First-principles data

LAK predicts that Br2 Pb1 (P4_2/mnm, No. 136) has a mean electron mass of 0.54 electron masses.

mBJ predicts that Cl7 Ga4 (R-3m, No. 166) (at p = 6 GPa) has a mean electron mass of 0.69 electron masses.

PBE+D3(BJ) gives W4S3Se5 (P3m1) a mean electron mass of 0.51 electron masses.

DFT-PBEsol gives Ge1 O8 Si3 (Cmmm, No. 65) ((001) in-plane biaxial strain of +3%, no out-of-plane cell relaxation) a mean electron mass of 0.38 electron masses.

PBE+D3(BJ) gives Cl4 Mg1 Zn1 (C2/m, No. 12) (under biaxial strain of -1.6% in the (100) plane) a mean electron mass of 0.47 electron masses.

DFT-PBE predicts that Hf2 O6 Pb1 Sr1 (I-42m, No. 121) (remark: doubtful) has a mean electron mass of 0.47 electron masses.

DFT-PBE predicts that Ga4 N6 Sc1 Y1 (Cm, No. 8) ((001) in-plane biaxial strain of +2.4%, no out-of-plane cell relaxation) has a mean electron mass of 0.39 electron masses.

DFT-PBE predicts that O4 Si1 Ti1 (C2, No. 5) (remark: doubtful) has a mean electron mass of 6.21 electron masses.

DFT-r2SCAN gives Al3 As2 P1 (Cm, No. 8) (remark: doubtful) a mean electron mass of 0.32 electron masses.

DFT (LDA) predicts that Al2 Cd1 O4 (Fd-3m, No. 227) (in the ZnAl2O4 lattice) has a mean electron mass of 0.36 electron masses.

PBE+D3(BJ) predicts that wurtzite AlP has a mean electron mass of 0.32 electron masses.

DFT-PBEsol predicts that S2 Zr1 (P2_1/c, No. 14) (uniaxially strained by +0.75% along [001]) has a mean electron mass of 0.54 electron masses.

AM05 predicts that Mg1 S1 (P6_3mc, No. 186) (under biaxial strain of -2.25% in the (11-20) plane) has a mean electron mass of 0.26 electron masses.

DFT-r2SCAN gives Hf1 O8 Ti1 Zr2 (P-42m, No. 111) (remark: doubtful) a mean electron mass of 2.04 electron masses.

RPBE predicts that Ag1 Rb1 S1 (P4/nmm, No. 129) has a mean electron mass of 0.21 electron masses.

DFT-r2SCAN predicts that Hf1 O7 Pb3 Ti1 (I4mm, No. 107) has a mean electron mass of 0.83 electron masses.

DFT-PBEsol predicts that In3SbS3 (R3c) has a mean electron mass of 0.27 electron masses.

TASK gives Cd1 O4 Zn3 (Cm, No. 8) a mean electron mass of 0.22 electron masses.

DFT (LDA) predicts that Al4P3As (Amm2) (-1.2% uniaxial strain along [010]) has a mean electron mass of 0.30 electron masses.

DFT-PBE predicts that Al1 In2 O6 Y1 (R3, No. 146) (in the ScIn2AlO6 lattice) has a mean electron mass of 0.33 electron masses.

AM05 gives Au1 Br1 (I4_1/amd, No. 141) a mean electron mass of 0.85 electron masses.

DFT-PBEsol predicts that Cd3 Hg1 S2 Se2 (P3m1, No. 156) (under biaxial strain of +2% in the (0001) plane) (remark: doubtful: the gap is so narrow that the bands may be inverted) has a mean electron mass of 0.03 electron masses.

PBE+D3(BJ) predicts that demicheleite-(Br) (BiSBr) ((100) in-plane biaxial strain of +3%, no out-of-plane cell relaxation) has a mean electron mass of 0.41 electron masses.

PBEsol+U gives Ba1 O6 Sr1 Ti2 (R3m, No. 160) (under biaxial strain of -1% in the (0001) plane) a mean electron mass of 0.73 electron masses.

DFT-PBEsol gives Cd1 Mg1 O3 Zn1 (P2_1, No. 4) (under biaxial strain of -1.5% in the (001) plane) (remark: doubtful: it relaxed to a cell whose proportions differ from the given one's by over 8%) a mean electron mass of 0.20 electron masses.

PBE+D3(BJ) predicts that Al1 Cd1 In1 O4 (R3m, No. 160) (under biaxial strain of +1.5% in the (0001) plane) has a mean electron mass of 0.22 electron masses.

DFT-PBEsol gives AlTaN2O (C2/m) (+1.6% biaxial strain in the (001) plane) a mean electron mass of 0.47 electron masses.

DFT-PBEsol gives Al1 Ga1 In2 O6 (P-6m2, No. 187) a mean electron mass of 0.23 electron masses.

DFT-PBEsol gives Ca1 O6 Sr1 Ti2 (I-42m, No. 121) (under biaxial strain of -4.5% in the (001) plane) (remark: doubtful) a mean electron mass of 1.00 electron masses.

rVV10 gives As1 I2 Lu1 Pb1 (P-6m2, No. 187) (remark: doubtful) a mean electron mass of 1.14 electron masses.

DFT-PBEsol gives N2 Si1 Zn1 (P3m1, No. 156) a mean electron mass of 0.23 electron masses.

revPBE+D3(BJ) predicts that Mg2 O3 Zn1 (P-3m1, No. 164) (uniaxially strained by +3% along [0001]) has a mean electron mass of 0.30 electron masses.